Calculated properties

1. MoFeNiRh intermetallic (I-4m2, No. 119): r2SCAN + spin-orbit coupling orbital moments (spins along a, Rh) 0.006 μB
2. MnPd4Au intermetallic (C2/m, No. 12): r2SCAN + spin-orbit coupling orbital moments (spins along [−0.54 0 1], Mn) 0.015 μB, orbital moments (spins along b, Mn) 0.015 μB
3. V2Co3Pt4 intermetallic (C2/m, No. 12): r2SCAN + spin-orbit coupling orbital moments (spins along [0.37 0 1], V) -0.012 μB
4. Mn2Ru3Ga (Cmmm): r2SCAN + spin-orbit coupling orbital moments (spins along c, Mn) 0.028 μB, orbital moments (spins along a, Mn) 0.027 μB
5. CrPdAu6 intermetallic (P4/mmm, No. 123): r2SCAN + spin-orbit coupling orbital moments (spins along c, Cr) -0.018 μB, orbital moments (spins along a, Cr) -0.016 μB
6. magnesium cadmium manganese telluride MgCd2MnTe4 (Pmm2, No. 25): r2SCAN + spin-orbit coupling orbital moments (spins along b, Mn) 0.025 μB, orbital moments (spins along c, Mn) 0.025 μB
7. chromium titanium selenide CrTiSe3 (P21/m, No. 11): r2SCAN + spin-orbit coupling orbital moments (spins along [0.63 0 1], Ti) -0.028 μB
8. MnFeB (Cmcm): r2SCAN + spin-orbit coupling orbital moments (spins along c, Mn) 0.015 μB, orbital moments (spins along c, Fe) 0.048 μB, orbital moments (spins along a, Mn) 0.016 μB, orbital moments (spins along a, Fe) 0.047 μB
9. TiVCrFe intermetallic (P4mm, No. 99): r2SCAN + spin-orbit coupling orbital moments (spins along a, Cr) -0.005 μB, orbital moments (spins along a, Fe) 0.039 μB
10. Zr5Mn4Fe intermetallic (P4/mmm, No. 123): r2SCAN + spin-orbit coupling orbital moments (spins along c, Fe) 0.036 μB, orbital moments (spins along a, Fe) 0.036 μB
11. CrAu3 intermetallic (P63/mmc, No. 194): r2SCAN + spin-orbit coupling orbital moments (spins along c, Cr) -0.019 μB, orbital moments (spins along a, Cr) -0.027 μB
12. Cu2MnSb (P4/mmm): r2SCAN + spin-orbit coupling orbital moments (spins along c, Mn) 0.023 μB, orbital moments (spins along a, Mn) 0.016 μB
13. manganese indium aluminum sulfide MnInAlS4 (Imma, No. 74): r2SCAN + spin-orbit coupling orbital moments (spins along c, Mn) 0.005 μB, orbital moments (spins along b, Mn) 0.004 μB
14. cobalt rhodium germanide CoRhGe2 (Pmc21, No. 26): r2SCAN + spin-orbit coupling orbital moments (spins along c, Rh) 0.015 μB, orbital moments (spins along b, Co) 0.055 μB, orbital moments (spins along b, Rh) 0.021 μB
15. Sc2CrCo3 (P63/mmc): r2SCAN + spin-orbit coupling orbital moments (spins along c, Cr) -0.019 μB, orbital moments (spins along a, Sc) -0.011 μB, orbital moments (spins along a, Cr) -0.013 μB
16. FeNiPt2 intermetallic (P4/mmm, No. 123): r2SCAN + spin-orbit coupling orbital moments (spins along c, Fe) 0.070 μB, orbital moments (spins along c, Ni) 0.046 μB, orbital moments (spins along c, Pt) 0.091 μB, orbital moments (spins along a, Fe) 0.084 μB, orbital moments (spins along a, Ni) 0.019 μB, orbital moments (spins along a, Pt) 0.103 μB
17. cadmium manganese chloride CdMn2Cl6 (P-31m, No. 162): r2SCAN + spin-orbit coupling orbital moments (spins along c, Mn) 0.005 μB, orbital moments (spins along [1 −1 0], Mn) 0.004 μB
18. Ti2FeNiIr2Ga2 (P-4m2, No. 115): r2SCAN + spin-orbit coupling orbital moments (spins along c, Ti) 0.001 μB, orbital moments (spins along c, Fe) 0.038 μB, orbital moments (spins along c, Ni) 0.011 μB, orbital moments (spins along a, Ti) 0.002 μB, orbital moments (spins along a, Fe) 0.039 μB, orbital moments (spins along a, Ni) 0.011 μB
19. RhPd6Cu intermetallic (P4/mmm, No. 123): r2SCAN + spin-orbit coupling orbital moments (spins along c, Rh) 0.100 μB, orbital moments (spins along c, Cu) 0.002 μB, orbital moments (spins along a, Rh) 0.109 μB, orbital moments (spins along a, Cu) 0.001 μB
20. LiMnCrF6 (P-31c): r2SCAN + spin-orbit coupling orbital moments (spins along c, Mn) 0.002 μB, orbital moments (spins along [1 −1 0], Mn) 0.002 μB
21. vanadium chromium aluminum carbide VCrAlC (P-3m1, No. 164): r2SCAN + spin-orbit coupling orbital moments (spins along [0.50 1 0.31], Cr) -0.006 μB, orbital moments (spins along [0.50 1 −0.12], Cr) 0.006 μB
22. V2Fe (I4/mmm): r2SCAN + spin-orbit coupling orbital moments (spins along c, Fe) 0.037 μB, orbital moments (spins along a, Fe) 0.036 μB
23. MnNi4Al3 intermetallic (R-3m, No. 166): r2SCAN + spin-orbit coupling orbital moments (spins along c, Mn) 0.017 μB, orbital moments (spins along a, Mn) 0.015 μB
24. Eu2GeI6 (P-31m, No. 162): r2SCAN + spin-orbit coupling orbital moments (spins along c, Eu) -0.011 μB, orbital moments (spins along c, I) 0.003 μB, orbital moments (spins along [1 −1 0], Eu) -0.010 μB, orbital moments (spins along [1 −1 0], I) 0.003 μB